## YAuSiH (space group P-3m1)
PBEsol results
electrical resistivity of a square nanowire 8 nm wide at 300 K: 43.1 uOhm cm

## ThPtAu (space group I4/mmm, No. 139)
PBEsol results
electrical resistivity of a square nanowire 8 nm wide at 300 K: 29.7 uOhm cm

## Sr2Hg2I (space group P6_3/mmc, No. 194)
PBEsol results
electrical resistivity of a square nanowire 8 nm wide at 300 K: 50.0 uOhm cm

## SrAg5 (space group P6/mmm)
PBEsol results
electrical resistivity of a square nanowire 8 nm wide at 300 K: 12.5 uOhm cm

## YRhH3 (space group Cmcm, No. 63)
PBEsol results
electrical resistivity of a square nanowire 8 nm wide at 300 K: 8.7 uOhm cm

## La4Ac (space group R-3m, No. 166)
PBEsol results
electrical resistivity of a square nanowire 8 nm wide at 300 K: 96.0 uOhm cm

## BaCuP (space group P6_3/mmc, No. 194)
PBEsol results
electrical resistivity of a square nanowire 8 nm wide at 300 K: 83.4 uOhm cm

## NaHfZrTe3 (space group R3m, No. 160)
PBEsol results
electrical resistivity of a square nanowire 8 nm wide at 300 K: 70.6 uOhm cm

## LiLaSn2 (space group Cmcm)
PBEsol results
electrical resistivity of a square nanowire 8 nm wide at 300 K: 61.7 uOhm cm

## LiPt2Zn (space group Fm-3m)
PBEsol results
electrical resistivity of a square nanowire 8 nm wide at 300 K: 19.6 uOhm cm

## SrIrSi3 (space group I4mm, No. 107)
PBEsol results
electrical resistivity of a square nanowire 8 nm wide at 300 K: 35.7 uOhm cm

## ScZrCd (space group I4mm, No. 107)
PBEsol results
electrical resistivity of a square nanowire 8 nm wide at 300 K: 53.4 uOhm cm

## Ti2ReB2 (space group P4/mbm, No. 127)
PBEsol results
electrical resistivity of a square nanowire 8 nm wide at 300 K: 16.5 uOhm cm

## C15 YIr2 (space group Fd-3m)
PBEsol results
electrical resistivity of a square nanowire 8 nm wide at 300 K: 106.7 uOhm cm

## Ba3Hg4Te (space group R-3m, No. 166)
PBEsol results
electrical resistivity of a square nanowire 8 nm wide at 300 K: 96.8 uOhm cm

## LaCo2NiB2 (space group Cmmm, No. 65)
PBEsol results
electrical resistivity of a square nanowire 8 nm wide at 300 K: 13.6 uOhm cm

## LiYCu2P2 (space group P-3m1, No. 164)
PBEsol results
electrical resistivity of a square nanowire 8 nm wide at 300 K: 92.7 uOhm cm

## LiNbB4 (space group P6/mmm, No. 191)
PBEsol results
electrical resistivity of a square nanowire 8 nm wide at 300 K: 31.5 uOhm cm

## La2GeSiTe (space group R3m, No. 160)
PBEsol results
electrical resistivity of a square nanowire 8 nm wide at 300 K: 45.7 uOhm cm

## HfZr (space group P-6m2, No. 187)
PBEsol results
electrical resistivity of a square nanowire 8 nm wide at 300 K: 62.3 uOhm cm

## Ca4Cd3 (space group I4/mmm, No. 139)
PBEsol results
electrical resistivity of a square nanowire 8 nm wide at 300 K: 21.6 uOhm cm

## LiAu2 (space group I4/mmm, No. 139)
PBEsol results
electrical resistivity of a square nanowire 8 nm wide at 300 K: 10.9 uOhm cm

## MgPdH (space group P2_13, No. 198)
PBEsol results
electrical resistivity of a square nanowire 8 nm wide at 300 K: 73.9 uOhm cm

## CsTi2Sb2H (space group P4/mmm, No. 123)
PBEsol results
electrical resistivity of a square nanowire 8 nm wide at 300 K: 29.4 uOhm cm